First-principles data

## Hf6C (No. 162)
r²SCAN+SOC results
remark: doubtful: the average over energy may be far from the value at the Fermi level itself, and can even change the other way
density of states within about 0.4 eV of the Fermi level: 0.701 states/eV per atom

## La4Te3S (No. 166)
HSE03 results
density of states within about 0.4 eV of the Fermi level: 0.501 states/eV per atom

## PtCoGe (No. 156), Vac_Co⁰ center (4-fold site), 36-atom cell
PBEsol results
density of states within about 0.4 eV of the Fermi level: 0.722 states/eV per atom
spin polarisation near the Fermi level: -1.65 %
largest spin moment on one atom: 0.082 μB

## Hf3ZrSe6Te2 (No. 10), Hf_Te⁰ center, 24-atom cell
r²SCAN+D3(BJ) results
density of states within about 0.4 eV of the Fermi level: 0.390 states/eV per atom

## BaCuAs (No. 194), Cu_i⁰ center, 24-atom cell
HSE06 results
density of states within about 0.4 eV of the Fermi level: 0.212 states/eV per atom

## BaZnIn4 (No. 11), Eu_Ba center, 1 in 4
PBEsol results
density of states within about 0.4 eV of the Fermi level: 0.549 states/eV per atom
spin polarisation near the Fermi level: 28.04 %
net spin moment of the cell: 6.931 μB
largest spin moment on one atom: 6.858 μB

## Ta2GaC MAX phase (No. 194)
r²SCAN+SOC results
density of states within about 0.4 eV of the Fermi level: 0.337 states/eV per atom

## ZrCu2Ga (No. 194)
HSE06 results
density of states within about 0.4 eV of the Fermi level: 0.316 states/eV per atom

## Al8AsP3Sb4 (No. 166)
LAK results
density of states within about 0.4 eV of the Fermi level: 0.316 states/eV per atom

## 6R-CaSi2 (R-3m), Sr substituting for Ca, 1 in 8
LDA results
density of states within about 0.4 eV of the Fermi level: 0.199 states/eV per atom

## Hf2ZrN2 (No. 160)
rev-vdW-DF2 results
density of states within about 0.4 eV of the Fermi level: 0.414 states/eV per atom

## BaNi2Cu3 (Cmcm)
SCAN+rVV10 results
density of states within about 0.4 eV of the Fermi level: 0.718 states/eV per atom

## Sc5ZrAu4 (No. 123), Zn_Au center (site 2 of 2), 1 in 16
PBEsol results
density of states within about 0.4 eV of the Fermi level: 0.938 states/eV per atom

## Mg3GaSn4 (No. 47), Zn_Ga center, 1 in 4
r²SCAN results
remark: doubtful
density of states within about 0.4 eV of the Fermi level: 0.359 states/eV per atom

## SrCu2O3 (No. 65), Hf_Cu center, 1 in 12
r²SCAN results
density of states within about 0.4 eV of the Fermi level: 0.297 states/eV per atom

## Ca5Zn3 (No. 69), Cu_Zn center (8-fold site), 1 in 12
r²SCAN+rVV10 results
density of states within about 0.4 eV of the Fermi level: 0.792 states/eV per atom